When VMn5Ga4 [P4/mmm] is calculated with WC (remark: doubtful), the density of states N(E) averaged over approximately EF ± 0.2 eV is 0.663 states/eV per atom, the spin polarization around the Fermi energy is -40.45 % and the maximum site-projected spin moment is 2.509 Bohr magnetons. When SnInCu2Pd2 [I4mm] is calculated with vdW-DF2, the density of states N(E) averaged over approximately EF ± 0.2 eV is 0.425 states/eV per atom. When a 2D slab of ReMo2S4Se2 [Cm] (2-layer slab) is calculated with MS0, the density of states N(E) averaged over approximately EF ± 0.2 eV is 0.543 states/eV per atom. When ZrPd3 [I4/mmm] is calculated with hybrid DFT (HSE06), the density of states N(E) averaged over approximately EF ± 0.2 eV is 0.276 states/eV per atom and the avg. Fermi velocity vF is 6.804 10⁵ m/s. We ran r2SCAN+rVV10 on the (10-10) facet of CoZrC [P-62m] (15.4-Å-thick slab) and found that its density of states N(E) averaged over approximately EF ± 0.2 eV is 0.237 states/eV per atom, its spin polarization around the Fermi energy is -10.39 % and its maximum site-projected spin moment is 1.587 Bohr magnetons. When the (110) facet of InRh2Y3 [P4/mmm] (7.2-Å-thick slab) is calculated with vdW-DF2 (remark: doubtful), the density of states N(E) averaged over approximately EF ± 0.2 eV is 0.866 states/eV per atom. When the (010) facet of Au2Ca3Sr4 [C2/m] (6.2-Å-thick slab) is calculated with BEEF-vdW, the density of states N(E) averaged over approximately EF ± 0.2 eV is 0.993 states/eV per atom. We ran DFT (r2SCAN) on CoTe [P4/nmm] and found that its density of states N(E) averaged over approximately EF ± 0.2 eV is 0.852 states/eV per atom and its avg. Fermi velocity vF is 3.357 10⁵ m/s. We ran hybrid DFT (HSE06) on Ta3Au2 [I4/mmm] and found that its density of states N(E) averaged over approximately EF ± 0.2 eV is 0.471 states/eV per atom. When the (10-10) facet of AlCu2Ba [P6_3/mmc] (7.4-Å-thick slab) is calculated with DFT (r2SCAN), the density of states N(E) averaged over approximately EF ± 0.2 eV is 0.518 states/eV per atom. We ran optB88-vdW on the (100) surface of LaTaGe [P4/nmm] (4.0 Å film) and found that its density of states N(E) averaged over approximately EF ± 0.2 eV is 0.956 states/eV per atom. We ran DFT-PBEsol on the (001) facet of V2TaN [C2/m] (8.4-Å-thick slab) and found that its density of states N(E) averaged over approximately EF ± 0.2 eV is 0.793 states/eV per atom and its spin polarization around the Fermi energy is -8.31 %. We ran hybrid DFT (HSE06) on the (11-20) facet of Ni3Si4 [R-3m] (7.2-Å-thick slab) and found that its density of states N(E) averaged over approximately EF ± 0.2 eV is 0.302 states/eV per atom. When the (100) surface of CaNiSb2 [P4/nmm] (4.3 Å film) is calculated with DFT (r2SCAN) (remark: doubtful), the density of states N(E) averaged over approximately EF ± 0.2 eV is 0.597 states/eV per atom. When TiRu5Al4 [P4/mmm] is calculated with OFR2, the density of states N(E) averaged over approximately EF ± 0.2 eV is 0.726 states/eV per atom. We ran HISS+SOC on SrAu2AgZn2 [P-3m1] and found that its density of states N(E) averaged over approximately EF ± 0.2 eV is 0.295 states/eV per atom. When the (10-10) surface of delta-Pd2Al3 [P-3m1] (10.9 Å film) is calculated with hybrid DFT (HSE06), the density of states N(E) averaged over approximately EF ± 0.2 eV is 0.303 states/eV per atom. When the (100) facet of ZnIrY [Cmcm] (8.3-Å-thick slab) is calculated with DFT (r2SCAN), the density of states N(E) averaged over approximately EF ± 0.2 eV is 0.390 states/eV per atom. We ran DFT (r2SCAN) on the (110) facet of Heusler InNi2Mg [Fm-3m] (4.3-Å-thick slab) and found that its density of states N(E) averaged over approximately EF ± 0.2 eV is 0.581 states/eV per atom. When the (11-20) facet of Sc2GeTe [R3m] (9.9-Å-thick slab) is calculated with MS-B86bl, the density of states N(E) averaged over approximately EF ± 0.2 eV is 0.423 states/eV per atom. When a slab cut parallel to the (100) plane of AgBa2 (t ≈ 12 Å, outermost Ag atoms replaced with Cu) is calculated with hybrid DFT (HSE06), the density of states N(E) averaged over approximately EF ± 0.2 eV is 0.850 states/eV per atom. When the (001) facet of AlTi [I4_1/amd] (13.1-Å-thick slab) is calculated with MS-B86bl, the density of states N(E) averaged over approximately EF ± 0.2 eV is 0.710 states/eV per atom. We ran hybrid DFT (HSE06) on the (100) facet of V3Ti [P4/nmm] (8.9-Å-thick slab) and found that its density of states N(E) averaged over approximately EF ± 0.2 eV is 0.802 states/eV per atom. We ran DFT (r2SCAN) on the (100) facet of Al5Ni2Ta [I4/mmm] (3.9-Å-thick slab) and found that its density of states N(E) averaged over approximately EF ± 0.2 eV is 0.484 states/eV per atom. We ran DFT-PBEsol on the (110) facet of Al4CuCo3 [P2/m] (11.5-Å-thick slab) and found that its density of states N(E) averaged over approximately EF ± 0.2 eV is 0.624 states/eV per atom. We ran SOGGA on the (001) facet of W2Ti2C3 [C2/m] (5.1-Å-thick slab) and found that its density of states N(E) averaged over approximately EF ± 0.2 eV is 0.691 states/eV per atom. When the (110) facet of RuHf2 [P4/mmm] (9.1-Å-thick slab) is calculated with r2SCAN+rVV10, the density of states N(E) averaged over approximately EF ± 0.2 eV is 0.637 states/eV per atom. We ran r2SCAN-L on the (100) facet of PdTa5 [Cmmm] (9.2-Å-thick slab) and found that its density of states N(E) averaged over approximately EF ± 0.2 eV is 1.111 states/eV per atom. When the (100) facet of Cu3Ag5 [C2/m] (4.5-Å-thick slab) is calculated with hybrid DFT (HSE06) (remark: doubtful), the density of states N(E) averaged over approximately EF ± 0.2 eV is 0.217 states/eV per atom. When As [P-3m1] is calculated with LDA+SOC, the density of states N(E) averaged over approximately EF ± 0.2 eV is 0.155 states/eV per atom and the avg. Fermi velocity vF is 5.919 10⁵ m/s. We ran DFT (r2SCAN) on the (110) facet of ZnIr4Nb3 [P4/mmm] (4.0-Å-thick slab) and found that its density of states N(E) averaged over approximately EF ± 0.2 eV is 0.736 states/eV per atom. We ran DFT (r2SCAN) on the (010) facet of Ni4Pt3 [Immm] (5.4-Å-thick slab) and found that its density of states N(E) averaged over approximately EF ± 0.2 eV is 1.092 states/eV per atom, its spin polarization around the Fermi energy is -69.54 % and its maximum site-projected spin moment is 1.104 Bohr magnetons.